| formula | space group | functional | ΔH_f [eV/atom] |
|---|---|---|---|
| MnCaSiS4 | Ama2 | r2SCAN meta-GGA | -1.35 |
| Zr2ScYN4 | R-3m | r2SCAN meta-GGA | -2.02 |
| Ag10In6P7 | P-4m2 | r2SCAN meta-GGA | -0.13 |
| RuNb4Ge3 | I4/mcm | r2SCAN meta-GGA | -0.45 |
| InGaF6 | R-3 | r2SCAN meta-GGA | -2.86 |
| ordered Cd0.5Zn0.5Sb2O4 | P2 | r²SCAN+rVV10 | -1.45 |
| ordered Sr0.5Ca0.5O2 | C2 | r2SCAN meta-GGA | -2.11 |
| Zr8Sc19N26 | Fm-3m | r2SCAN meta-GGA | -2.11 |
| Bi2Ca | Cmmm | r²SCAN+rVV10 | -0.62 |
| ScGeTe | P-3m1 | r2SCAN meta-GGA | -0.80 |
| HgAg2 | Immm | r²SCAN+rVV10 | 0.01 |
| SiB2S3 | Im-3 | HSE06 hybrid DFT | -0.54 |